r2SCAN predicts that TiNiPtGa (I-4m2) has an electronic density of states N(EF) with SO coupling of 0.16 per eV per atom.

r2SCAN gives tetragonal Ti5TaFe4 (P4/mmm) an electronic density of states N(EF) with SO coupling of 0.37 per eV per atom and an atomization energy per atom with SOC of 5.08 eV per atom.

r2SCAN predicts that tetragonal Ti3Ni12Sn (P4/mmm) has an electronic density of states N(EF) with SO coupling of 0.11 per eV per atom.

r2SCAN predicts that La4CoBi (C2/c) has an electronic density of states N(EF) with SO coupling of 0.72 per eV per atom.

r2SCAN predicts that monoclinic Tl2Cr2VSe6 (C2/m) has an electronic density of states N(EF) with SO coupling of 0.27 per eV per atom.

r2SCAN predicts that Pd2Pt5B2 (P-1) has an electronic density of states N(EF) with SO coupling of 0.53 per eV per atom.

r2SCAN predicts that orthorhombic Ca2AuIn3 (Pmm2) has an electronic density of states N(EF) with SO coupling of 0.31 per eV per atom.

r2SCAN gives monoclinic Hf2Ti4In3N3 (C2/c) an electronic density of states N(EF) with SO coupling of 0.47 per eV per atom.

r2SCAN gives tetragonal CaLa2Ir2 (P4/mbm) an electronic density of states N(EF) with SO coupling of 0.41 per eV per atom and an atomization energy per atom with SOC of 5.08 eV per atom.

r2SCAN gives trigonal NaNpMoO6 (P-31c) an electronic density of states N(EF) with SO coupling of 0.08 per eV per atom.

r2SCAN gives monoclinic Sc4FeIr (C2/c) an electronic density of states N(EF) with SO coupling of 0.77 per eV per atom and an atomization energy per atom with SOC of 4.87 eV per atom.

r2SCAN predicts that rhombohedral Na4MnPu3S8 (R-3m) has an electronic density of states N(EF) with SO coupling of 0.61 per eV per atom.

r²SCAN+rVV10 predicts that monoclinic NiMnTe2 (P2_1/c) has an electronic density of states N(EF) with SO coupling of 0.42 per eV per atom.

r2SCAN gives orthorhombic Fe2NiPt6 (Fmmm) an electronic density of states N(EF) with SO coupling of 0.47 per eV per atom and an atomization energy per atom with SOC of 5.23 eV per atom.

r2SCAN predicts that tetragonal BaMg2Sn2 (P4/nmm) has an electronic density of states N(EF) with SO coupling of 0.17 per eV per atom.

r2SCAN predicts that Co2PdPt8 (C2/m) has an electronic density of states N(EF) with SO coupling of 0.97 per eV per atom.